First-principles data

compound	functional	remark	harmonic (Allen-Feldman) thermal conductivity at 600 K [W/m-K]
amorphous Al<sub>0.52</sub>Ta<sub>0.18</sub>Ti<sub>0.17</sub>Si<sub>0.13</sub>O<sub>1.83</sub>	r²SCAN+rVV10	a learned potential made the glass; this method failed its lab check; its conductivities tend to be low	1.20